First-principles data

intermetallic NbRhAu(100) [I4mm], 8.4 Å thick
functional: LDA
near-Fermi-level density of states (DOS, window half-width ≈ 0.2 eV): 0.845 states/eV per atom

intermetallic ThCd₂(10-11) [P6/mmm], 13.3 Å thick
functional: HSE06
remark: doubtful
near-Fermi-level density of states (DOS, window half-width ≈ 0.2 eV): 0.581 states/eV per atom

V3Cr5 [P4/mmm], (110) surface, 10.1 Å film
functional: LDA
near-Fermi-level density of states (DOS, window half-width ≈ 0.2 eV): 0.932 states/eV per atom

intermetallic ScZrIrAg [F-43m]
functional: HSE06
near-Fermi-level density of states (DOS, window half-width ≈ 0.2 eV): 0.653 states/eV per atom
Fermi velocity averaged over the Fermi surface: 3.686 10⁵ m/s

Ta₂CN [P-6m2]
functional: BEEF-vdW
near-Fermi-level density of states (DOS, window half-width ≈ 0.2 eV): 0.521 states/eV per atom
Fermi velocity averaged over the Fermi surface: 3.849 10⁵ m/s

praseodymium cobalt boride (PrCo₂B₂) [I4/mmm], (101) surface plane, 6.6 Å thick
functional: PBEsol
near-Fermi-level density of states (DOS, window half-width ≈ 0.2 eV): 1.938 states/eV per atom
electron spin polarization in an energy window around EF: 68.36 %
maximum spin magnetic moment on a single atom: 1.845 μB

intermetallic Sc₆Au₅Ga(010) [Cmmm], 14.3 Å thick
functional: HSE06
remark: doubtful
near-Fermi-level density of states (DOS, window half-width ≈ 0.2 eV): 0.399 states/eV per atom

intermetallic Nb₂RhAl₃(10-10) [P6₃/mmc], 13.5 Å thick
functional: HSE06
near-Fermi-level density of states (DOS, window half-width ≈ 0.2 eV): 0.355 states/eV per atom

platinum telluride (Pt₂Te) [P6₃/mmc]
functional: rVV10
near-Fermi-level density of states (DOS, window half-width ≈ 0.2 eV): 0.530 states/eV per atom

cerium titanium germanide (CeTiGe) [P4/nmm]
functional: PBEsol
near-Fermi-level density of states (DOS, window half-width ≈ 0.2 eV): 2.426 states/eV per atom
electron spin polarization in an energy window around EF: 21.20 %
maximum spin magnetic moment on a single atom: 0.194 μB

intermetallic Co₂PtNi₂(110) [I4/mmm], 7.3 Å thick
functional: HSE03
remark: doubtful: the run may have ended in a false, metastable or unconverged electronic or spin state
near-Fermi-level density of states (DOS, window half-width ≈ 0.2 eV): 0.225 states/eV per atom
electron spin polarization in an energy window around EF: 17.83 %
maximum spin magnetic moment on a single atom: 2.307 μB

iron rhodium selenide (FeRhSe₂) [P-4m2], free-standing 2D crystal, layer count 2
functional: LDA
near-Fermi-level density of states (DOS, window half-width ≈ 0.2 eV): 0.441 states/eV per atom

LaRhNiSnAs [P4/nmm], (100) surface, 4.3 Å film
functional: HSEsol
near-Fermi-level density of states (DOS, window half-width ≈ 0.2 eV): 0.533 states/eV per atom

Sc3RhAl3Si2 [P-62m], (10-10) surface, 22.8 Å film
functional: PBEsol
near-Fermi-level density of states (DOS, window half-width ≈ 0.2 eV): 0.389 states/eV per atom

LaPdGeN(100) [P4/nmm], 5.9 Å thick
functional: PBEsol
near-Fermi-level density of states (DOS, window half-width ≈ 0.2 eV): 0.420 states/eV per atom

intermetallic TiNiCu₂(010) [P2₁/m], 5.6 Å thick
functional: LDA
near-Fermi-level density of states (DOS, window half-width ≈ 0.2 eV): 0.873 states/eV per atom